DFT results

LDA predicts that zincblende GaN with 2.08% of the cations replaced by Be and 2.08% of the anions by O (stress-free, Ga$_{47}$BeN$_{47}$O SQS supercell, one configuration) (remark: not checked against measurements) has a lattice constant a of 4.447 Å.

r2SCAN gives Er-substituted GaN in the rocksalt structure (Er cation-site fraction 4.17%) (stress-free, Ga$_{46}$Er$_2$N$_{48}$ SQS supercell, one configuration) (remark: not checked against measurements) a lattice constant a of 4.253 Å.

r2SCAN predicts that wurtzite AlN with Mg on 8.33% of the cation sites and Si on 8.33% of the cation sites ((0001) film at -2% biaxial strain, one quasi-random Al40Mg4Si4N48 cell) (remark: not checked against measurements) has a lattice constant a of 3.050 Å and a c of 5.045 Å.

r2SCAN predicts that wz-GaN with a cation-site Lu concentration of 33.3% (stress-free, Ga$_{32}$Lu$_{16}$N$_{48}$ SQS supercell, one configuration) (remark: not checked against measurements) has a lattice constant a of 3.365 Å and a c of 5.280 Å.

PBEsol predicts that B-substituted Al$_{0.75}$Sc$_{0.25}$N in the layered hexagonal phase, kept flat, with B at 2.08% cation-site occupancy (stress-free, Al$_{35}$Sc$_{12}$BN$_{48}$ SQS supercell, one configuration) (remark: not checked against measurements) has a lattice constant a of 3.379 Å and a c of 4.269 Å.

r2SCAN gives Y-substituted Ga$_{0.75}$Sc$_{0.25}$N in the layered hexagonal phase, kept flat, with Y at 8.33% cation-site occupancy (stress-free, Ga$_{32}$Sc$_{12}$Y$_4$N$_{48}$ SQS supercell, one configuration) (remark: not checked against measurements) a lattice constant a of 3.477 Å and a c of 4.632 Å.

PBEsol predicts that Ta-doped rutile TiO$_2$ (4 Ta on Ti sites and 1 Ti vacancy per 16 formula units) (most stable of the configurations tested, unstressed C2 structure, axes as in ideal rutile with a ≤ b) (remark: not checked against measurements; the rutile cell can't hold a distortion that may lower it) has an a of 4.653 Å, a b-axis lattice constant of 4.653 Å, a lattice constant c of 2.961 Å, a formula-unit volume of 32.05 Å3 and a maximum lattice angle deviation from 90° of 0.4 degrees.

LDA predicts that zinc blende Al0.83Sc0.17N with La on 16.7% of the cation sites (stress-free, one quasi-random Al32Sc8La8N48 cell) (remark: not checked against measurements) has a lattice constant a of 4.596 Å.

r2SCAN predicts that wurtzite-type Al$_{0.67}$Sc$_{0.33}$N with calcium substituted on 4.17% and titanium on 4.17% of the cation sites (stress-free, Al$_{28}$Sc$_{16}$Ti$_2$Ca$_2$N$_{48}$ SQS supercell, one configuration) (remark: not checked against measurements) has a lattice constant a of 3.304 Å and a c of 5.026 Å.

PBEsol gives ZrO$_2$, polar orthorhombic phase (Pca21) ((011)-oriented film, -2% biaxial strain) (remark: not checked against measurements) a lattice constant a of 5.152 Å, a b lattice parameter of 5.058 Å and a c of 5.062 Å.

HSE06 gives wurtzite-type GaN with lithium substituted on 4.17% and titanium on 8.33% of the cation sites (stress-free, Ga$_{42}$Ti$_4$Li$_2$N$_{48}$ SQS supercell, one configuration) (remark: not checked against measurements) a lattice constant a of 3.196 Å and a c of 5.173 Å.

r2SCAN gives Sc-substituted AlN in the rocksalt structure (Sc cation-site fraction 58.3%) (stress-free, Sc$_{28}$Al$_{20}$N$_{48}$ SQS supercell, one configuration) a lattice constant a of 4.333 Å.